cubic Al₂CSc₆ in #225 by DFT (r2SCAN) → mass per unit volume 3.11 g/cm^3, formation energy with respect to competing phases 18 meV atom⁻¹, cohesive energy 4.83 eV per atom, total density of states (TDOS) at EF 0.87 per eV per atom